Computed values

At the transition-state theory on HSE06-D3(BJ)//r2SCAN+rVV10 level, the reaction O-H* + Hf(NO3)4 → O-Hf(NO3)3* + HNO3 on OH-terminated amorphous Al2O3 (7.2 OH nm⁻²) (1.11 nm² surface unit cell, gas-phase pressure of 10 Pa) (remark: r2SCAN+rVV10 missed its lab check on sticking probabilities; one patch of a glass that a learned potential made; other bonds change too; the slab has a lower form) shows a log10 of the reverse rate constant in s⁻¹ (250 °C) of 10.5 and a log10 of the reaction probability per collision (250 °C) of 0.0.

At the transition-state theory on r2SCAN+rVV10 level, the reaction C4H10N* + H2 → BuNH2 + H* at a full inhibitor layer of butylamine (bound by BuNH2 → C4H10N* + ½ H2; 6.1 per nm²) on bare Cu(111) (1.48 nm² cell, gas at 10 Pa) (remark: this method missed its lab check on layers' densities and losses; a higher saddle may lie on the way; an unconfirmed saddle; the saddle may be that of another motion; with estimated vibrations) shows a log10 of the reverse rate constant in s⁻¹ (250 °C) of 1.0 and a log10 of the reaction probability per collision (250 °C) of -9.3.

According to transition-state theory on r2SCAN+rVV10, the reaction MoO2Cl2 → MoO2Cl* + Cl* at a full inhibitor layer of 3-hexyne (bound by hexyne → C6H9* + ½ H2; 2.8 per nm²), less one molecule per cell, on bare TiN(100) (1.78 nm² cell, gas at 10 Pa) (remark: not checked against measurements; with estimated vibrations) has a log10 of the reverse rate constant in s⁻¹ (400 °C) of 12.0.

At the transition-state theory on optB88-vdW//r2SCAN+rVV10 level, the reaction C2H3O* → CH3* + CO* at a full inhibitor layer of acetic acid (bound by AcOH → C2H3O* + O* + ½ H2; 3.9 per nm²) on bare Mo(110) (1.54 nm² cell) (remark: r2SCAN+rVV10 missed its lab check on layers' densities and losses; the products may lie far above their lowest places) shows a log10 of the reverse rate constant in s⁻¹ (250 °C) of 9.8.

At the transition-state theory on rev-vdW-DF2//r2SCAN+rVV10 level, the reaction MoCl5 → MoCl4* + Cl* on ruthenium (0001) with 100% of its fcc hollows filled by adsorbed H (1.01 nm² surface unit cell, gas-phase pressure of 10 Pa) (remark: this method missed its lab check on sticking probabilities; another reaction may be faster) shows a log10 of the reverse rate constant in s⁻¹ (250 °C) of 7.4.

According to transition-state theory on rev-vdW-DF2//r2SCAN+rVV10, the reaction O-H* + MoO2Cl2 → O-MoO2Cl* + HCl on hydroxylated ZrO2(-111) in the monoclinic phase, with 4.5 bridging OH/nm² (1.33 nm² surface unit cell, gas-phase pressure of 10 Pa) (remark: this method missed its lab check on sticking probabilities; a higher saddle may lie on the way; the saddle covers only part of the step) has a log10 of the reverse rate constant in s⁻¹ (250 °C) of 5.9 and a log10 of the reaction probability per collision (250 °C) of 0.0.

At the transition-state theory on r2SCAN+rVV10 level, the reaction O-H* + SiH(NMe2)3 → O-SiH(NMe2)2* + HNMe2 (SiH(NMe2)3 = tris(dimethylamino)silane) at a full inhibitor layer of (dimethylamino)trimethylsilane (bound by SiMe3(NMe2) + H* → SiC3H9* + C2H7N; 2.8 per nm²) on OH-terminated amorphous SiO2 (4.1 OH nm⁻²) (1.45 nm² surface unit cell, gas-phase pressure of 10 Pa) (remark: not checked against measurements; a higher saddle may lie on the way; an unconfirmed saddle; one patch of a glass that a learned potential made; the by-product is still bonded; the slab has a lower form; with estimated vibrations) shows a log10 of the reverse rate constant in s⁻¹ (250 °C) of 7.0.

According to transition-state theory on r2SCAN+rVV10, the reaction Hf(MeCp)2Me(OMe) → C14H19HfO* + H* (by C-H scission; Hf(MeCp)2Me(OMe) = methoxo(methyl)bis(methylcyclopentadienyl)hafnium) at a full inhibitor layer of 3-hexyne (bound by hexyne → C6H9* + ½ H2; 3.4 per nm²) on pristine W(110) (1.48 nm² surface unit cell, gas-phase pressure of 10 Pa) (remark: not checked against measurements; a product has no bond to the surface, and might desorb; with estimated vibrations) has a log10 of the reverse rate constant in s⁻¹ (250 °C) of 3.7.

At the transition-state theory on optB88-vdW//r2SCAN+rVV10 level, the reaction O-H* + Hf(MeCp)2Me(OMe) → O-Hf(MeCp)2(OMe)* + CH4 (Hf(MeCp)2Me(OMe) = methoxo(methyl)bis(methylcyclopentadienyl)hafnium) at a full inhibitor layer of butylphosphonic acid (bound by BuPO3H2 + OH* → PC4H10O3* + H2O; 3.3 per nm²), less one molecule per cell, on amorphous HfO2 with 6.7 OH per nm² (1.19 nm² cell, gas at 10 Pa) (remark: not checked against measurements; a product has no bond to the surface, and might desorb; a surface atom is drawn up, over an unknown barrier; an unconfirmed saddle; one patch of a glass that a learned potential made; with estimated vibrations) shows a log10 of the reverse rate constant in s⁻¹ (250 °C) of 0.9.

At the transition-state theory on rev-vdW-DF2//r2SCAN+rVV10 level, the reaction MoCl5 → MoCl4* + Cl* at a full inhibitor layer of (dimethylamino)trimethylsilane (bound by SiMe3(NMe2) → SiC3H9* + C2H6N*; 1.3 per nm²) on bare C54-TiSi2(001) (1.57 nm² cell, gas at 10 Pa) (remark: not checked against measurements; from a constrained structure, not a true saddle; other bonds change too; the slab has a lower form; with estimated vibrations) shows a log10 of the reverse rate constant in s⁻¹ (400 °C) of 5.0.

At the transition-state theory on r2SCAN+rVV10 level, the reaction Mo(C6H6)* + H2 → MoH(C6H6)* + H* (with that H on an atom that held the fragment, with further changes of bonds) on amorphous Si3N4 with 4.3 NH2 and 4.3 NH per nm², carrying the product of Mo(C6H6)2 → Mo(C6H6)* + C6H6 (1.16 nm² surface unit cell, gas-phase pressure of 10 Pa) (remark: not checked against measurements; a lower path may exist; its edge-sharing tetrahedra may be unusually reactive; one patch of a glass that a learned potential made; other bonds change too; the precursor's own reaction is doubtful; the slab has a lower form) shows a log10 of the reverse rate constant in s⁻¹ (250 °C) of 1.3.

At the transition-state theory on r2SCAN+rVV10 level, the reaction MoO2Cl2 → MoO2Cl* + Cl* at a full inhibitor layer of (dimethylamino)trimethylsilane (bound by SiMe3(NMe2) → SiC5H14N* + ½ H2; 1.8 per nm²), less one molecule per cell, on bare Pt(111) (1.67 nm² cell, gas at 10 Pa) (remark: not checked against measurements; an unconfirmed saddle; with estimated vibrations) shows a log10 of the reverse rate constant in s⁻¹ (400 °C) of 11.0 and a log10 of the forward rate per site in s⁻¹, ignoring the reverse reaction (400 °C) of 4.2.

At the transition-state theory on r2SCAN+rVV10 level, the reaction MoF6 → MoF5* + F* on bare cubic TaN(100), distorted (1.54 nm² cell, gas at 10 Pa) (remark: this method missed its lab check on sticking probabilities; a lower path may exist; a structure isn't fully relaxed; its electronic state is in doubt; the ideal slab's distortion is peculiar to this cell) shows a log10 of the reverse rate constant in s⁻¹ (250 °C) of -12.1.